SnPb$_{2}$Mg$_{3}$Se$_{6}$ [C2/m, monoclinic], (0 1 0) surface plane, 6.2-Å-thick slab by r²SCAN => electron affinity (EA) 3.94 eV
β-trisilicon tetranitride, (0001) surface plane, 5.8-Å-thick slab by PBE+D3(BJ) => ionization potential 5.96 eV